Calculated properties

| formula | method | remark | result |
|---|---|---|---|
| 2H-WS2 (monolayer, free-standing), defect: CN_S | HSE06 hybrid DFT | a lower bound, as the guest's own compounds aren't counted; not checked against measurements | neutral formation energy, W-rich, with C from graphite and N from N2 gas 2.70 eV; neutral formation energy, S-rich, with C from graphite and N from N2 gas 4.07 eV |
| 2H-MoTe2 (monolayer, free-standing), defect: N2_Te | rev-vdW-DF2 | a lower bound, as the guest's own compounds aren't counted; not checked against measurements | formation energy at q = 0 under molybdenum-rich conditions with N2 gas as the nitrogen source 2.10 eV; formation energy at q = 0 under tellurium-rich conditions with N2 gas as the nitrogen source 2.37 eV |